compound, case, functional, remark, "lg(r/s⁻¹) per free surface site, gas → TS, 1 Torr, 800 °C", "lg(r/s⁻¹) per free surface site, gas → TS, 1 Torr, 1000 °C", log10 of the rate coefficient in s⁻¹ for crossing the barrier out of the adsorbed state at 400 °C, log10 of the rate coefficient in s⁻¹ for crossing the barrier out of the adsorbed state at 600 °C, log10 of the rate coefficient in s⁻¹ for crossing the barrier out of the adsorbed state at 800 °C, log10 of the rate coefficient in s⁻¹ for crossing the barrier out of the adsorbed state at 1000 °C
"hydrogen-passivated (2×1) reconstruction of the silicon (001) surface, outside the reaction site", "reaction H2O(g) → OH* + H* (dissociative adsorption) at the two atoms of one dimer (bare Si and bare Si), 2.36 nm² cell", transition-state theory on HSE06-D3(BJ)//r²SCAN+rVV10 with a ωB97M-V cluster correction, r2SCAN+rVV10 missed its lab check on barriers, 4.6, 4.3, 10.6, 11.0, 11.3, 11.5